Compound	Space group	Functional	Net moment per magnetic atom with spins free to turn [μB]
orthorhombic FeNa2KO3	No. 62	r2SCAN+U	0.00
monoclinic Fe2SrO4	No. 14	r2SCAN+U	0.00
double perovskite MoMnBa2O6	No. 225	r2SCAN+U	0.00
monoclinic NbFeTe3	No. 11	r2SCAN+rVV10	0.00
ZnMnFe4O8	F-43m	r2SCAN+U	3.00